First-principles data

IGZO (space group No. 10), Zn-site Al paired with a Zn vacancy, Ga and Zn ordered in rows, charge -1, atom: O with 1 Al at 1.82 Å and 2 Ga at 1.93 to 1.94 Å, 1.8 Å from the defect; PBEsol ΔSCF on r2SCAN geometries (remark: such values missed their lab check); core-level O 1s binding-energy shift (relative to the same site in the perfect crystal): -0.36 eV; core-level O 1s binding-energy shift (relative to the mean over O's sites in the perfect crystal): -0.09 eV